We ran rVV10 on Hg₂GeTe₄ (I4̄2m) (remark: doubtful: it includes the strain energy of another functional's geometry) and found that its enthalpy of formation is 0.01 eV per atom.
When Hg2Sn2S3Te (Cm) is calculated with DFT (LDA), the R(589 nm) is 47.84 %, the refractive index at 589 nm is 3.703, the extinction coefficient at 589 nm is 2.506, the refractive index at 193 nm is 1.146 and the extinction coefficient at 193 nm is 1.730.